Simulation summary

| formula | symmetry | system | theory | remark | result | measured |
|---|---|---|---|---|---|---|
| La2Ru2GeSi | P4mm | at 4 GPa | MS-PBEl | - | volume 20.6 A^3/atom | - |
| Rh2LiSi2 | P4/mbm | - | DFT (r2SCAN) | - | E_form -0.78 eV/atom | - |
| SrAgSi3 | I4mm, #107 | - | PET-MAD-S 1.6 (machine-learned potential) | - | volume 19.7 A^3/atom | - |
| InB4PAs4 | I-4 | - | DFT (r2SCAN) | - | E_form -0.02 eV/atom | - |
| Hg2SeS | Cmmm, #65 | - | DFT-PBEsol | - | volume 28.5 A^3/atom | - |
| La4O | Pm-3m, #221 | - | vdW-DF3-opt2 | doubtful | density of states within about 0.2 eV of the Fermi energy 1.156 states/eV per atom | - |
| B4SbAs3 | P-43m, #215 | - | RPA@r2SCAN | - | E_form -0.01 eV/atom | - |
| Cr4Ga | I4/m, #87 | - | MACE-MPA-0 (machine-learned potential) | - | max. Γ phonon freq. (computed cell) 265.2 cm^-1 | - |
| Sr2SeF2 | I4/mmm | - | DFT-PBEsol | - | C13 30.28 GPa; C33 102.0 GPa; C44 15.40 GPa; isotropic Poisson ratio (VRH) 0.304; longitudinal acoustic velocity (polycrystalline average) 4.278 km s⁻¹; isotropic aggregate V_S 2.270 km s⁻¹ | - |
| Pb2MgSnTe4 | R3m | +1% biaxial strain in the (11-20) plane | DFT (r2SCAN) | - | ΔE vs. the undeformed cell 1.276 meV atom⁻¹; mean in-plane normal stress in the tension-positive convention 0.565 GPa | - |
| Li2YO6I | R-3, #148 | pressurized to 4 GPa | HSE12+SOC | - | theoretical E_gap 5.67 eV | - |
| ZrF4 | Fddd | on the lattice of PtF4 | DFT-PBEsol | - | lowest q = 0 optical phonon frequency ν_opt (minus sign if imaginary) 93.13 cm^-1; ⟨ε_∞⟩ 2.749; mean long-wavelength refractive index 1.658 | unstrained ZrF4 (monoclinic, C2/c): refractive index = 1.59 (at 589 nm, single value) |